Computed values

Calculations on titanium oxydifluoride (P-6m2) with r²SCAN yield a theoretical smallest direct gap of 3.42 eV.

With PBE, we obtain for Ce1 S2 Sc1 (P-3m1) a shear modulus of elasticity of 53 GPa and an E-modulus of 130 GPa.

With PBE, we obtain for Mo1 N3 Ta2 (P63/mmc) a bulk modulus B0 of 338 GPa.

Calculations on Be2 F6 Mg1 (C2) with HSE06 yield a theoretical smallest direct gap of 9.66 eV and a density of 2.07 g cm⁻³.